Calculated properties

1. (110) chalcopyrite MgSnAs₂ surface, thickness t = 6.5 Å: PBE+D3 calculated band gap 0.51 eV
2. ordered Cd₀.₈Hg₀.₂S₀.₂Te₀.₈ in Imm2: Stillinger-Weber (force field) VRH shear modulus G 20.40 GPa, VRH-averaged elastic modulus E 53.41 GPa, maximum zone-centre phonon frequency ω_max of the modelled cell 329.6 cm^-1, enthalpy of mixing ΔH_mix from the Imm2 end members Hg₅STe₄ and Cd₅STe₄ 4.829 meV per atom, Poisson's ratio ν_H in the Hill approximation 0.309, polycrystalline P-wave velocity 3.448 km/s
3. LiLaVO₄ in P4/nmm: HSE03 magnetic moment 0.14 μB per atom
4. NbW4 in I4/mmm, neutral Nb vacancy, 25-atom cell: DFT-PBEsol density of states within about 0.4 eV of the Fermi energy 0.588 states/eV per atom
5. ZrTi2O in Cmmm, W substituting for Zr (14-fold site), 25% W: WC density of states within about 0.4 eV of the Fermi energy 0.804 states/eV per atom
6. ordered Ba₀.₅Sr₀.₅Hf₀.₇₅Zr₀.₂₅O₃ in P4mm: DFT-PBEsol crystallographic density D_x 7.454 g/cc, mean nearest-neighbour distance 2.225 Å, unit-cell edge length a 5.847 Å, lattice parameter c 8.268 Å, average nearest-neighbor distance around Hf (CN = 6) 2.064 Å, average nearest-neighbor distance around Zr (CN = 6) 2.078 Å
7. Mg3BrCl5, sheet: DFT-PBEsol (remark: doubtful: the cell and its end members may not have kept one structure) E_mix (reference: MgCl₂ and MgBr₂ sheets of the same type) 2.236 meV per atom
8. (110) zinc-blende cadmium selenide surface, thickness t = 12.9 Å: HSE06@PBE EA 4.31 eV [observed: CdSe (P63mc): electron affinity 4.95 eV (approximate value)]
9. Cd2HgSTe2 in Imm2, (010) surface, 6.7 Å film: DFT (LDA) EA 4.25 eV
10. ordered In₀.₆Ga₀.₄P₀.₆As₀.₄ in Imm2: DFT-PBE (remark: without LO-TO splitting) highest optical phonon frequency at Γ 329 cm^-1
11. niobium pentoxide (Nb₂O₅) in C2/m: DFT-PBE maximum zone-centre phonon frequency ω_max of the modelled cell 933.0 cm^-1
12. scandium aluminate (ScAlO₃) in R3c, (112̄0) face, thickness t = 7.6 Å: DFT-PBEsol surface energy per unit area 1.64 J/m2
13. Sr₂ZrSnO₆ in I4/m: MS2 (remark: doubtful: it includes the strain energy of another functional's geometry) enthalpy of mixing ΔH_mix from the I4/mcm end members SrSnO₃ and SrZrO₃ -17.70 meV per atom
14. (110) LiAg₂Ga surface in Fm3̄m, thickness t = 6.6 Å: DFT-PBE (remark: doubtful) density of states within about 0.2 eV of the Fermi energy 0.385 states/eV per atom
15. zirconium nitride (ZrN) in P6₃/mmc: optB86b-vdW calculated band gap 0.00 eV [observed: ZrN (phase not stated): band gap 0 eV (metallic, no gap)]
16. (112̄0) TiCuAl₃ surface in P3m1, thickness t = 6.2 Å: DFT-PBE (remark: doubtful: it includes the strain energy of another functional's geometry) surface energy per unit area 1.28 J/m2